Computed values

harmonic transition-state theory on optB88-vdW//rev-vdW-DF2 predicts that the reaction RhCp(CO)2* + H* → Rh(CO)2* + CpH* on Rh(100) (remark: the same calculation in rev-vdW-DF2 missed its lab check on barriers; an adsorbate's ring lies on the surface, and has nearly left its metal; the saddle is only one stage's, and another may be higher; DFT didn't follow the whole path) has a log10 of the forward rate constant in s⁻¹ at 200 °C, per site at unit coverages of 2.2, a log10 of the forward rate constant in s⁻¹ at 300 °C, per site at unit coverages of 4.1 and a log10 of the forward rate constant in s⁻¹ at 400 °C, per site at unit coverages of 5.4.

harmonic transition-state theory on rev-vdW-DF2 gives the reaction (CH3)2NNH2* → CH3N(CH2)NH2* + H* on Mo(110) precovered with 5.3 I per nm² (1.12 nm² cell) (remark: this method missed its lab check on clean surfaces' barriers; the barrier may be too high, as the path starts above the reactants' lowest state; may be too fast, as any rise to the separated fragments isn't counted) a decadic logarithm of the forward rate coefficient in s⁻¹ at 200 °C of 4.2, a decadic logarithm of the forward rate coefficient in s⁻¹ at 300 °C of 5.5 and a decadic logarithm of the forward rate coefficient in s⁻¹ at 400 °C of 6.5.

harmonic transition-state theory on optB88-vdW//rev-vdW-DF2 gives the reaction Ru(Cp)* → Ru* + (Cp)* on Ru(10-15) (remark: the same calculation in rev-vdW-DF2 missed its lab check on barriers; an adsorbate's ring lies on the surface, and has nearly left its metal) a decadic logarithm of the forward rate coefficient in s⁻¹ at 200 °C of 2.6, a decadic logarithm of the forward rate coefficient in s⁻¹ at 300 °C of 4.4 and a decadic logarithm of the forward rate coefficient in s⁻¹ at 400 °C of 5.8.

harmonic transition-state theory on r2SCAN+rVV10//rev-vdW-DF2 gives the elementary step N2O* ⟶ NO* + N* on an Ir(111) surface precovered with hexafluoroacetylacetonate at 1.9 nm⁻² (1.61 nm² cell, hfac: hexafluoroacetylacetonate) (remark: the same calculation in rev-vdW-DF2 missed its lab check on clean surfaces' barriers; the barrier may be far too high, as the top wasn't joined to the reactant; no saddle, as the path falls straight to the products) a decadic logarithm of the forward rate coefficient in s⁻¹ at 200 °C of 8.4, a decadic logarithm of the forward rate coefficient in s⁻¹ at 300 °C of 9.3, a decadic logarithm of the forward rate coefficient in s⁻¹ at 400 °C of 9.9, a log10 of the reverse rate coefficient in s⁻¹ per surface site at 300 °C, for unit coverages of the reacting species of -1.3 and a log10(sr) at 300 °C, with sr the reactive sticking coefficient without blocking by the layer of -1.1.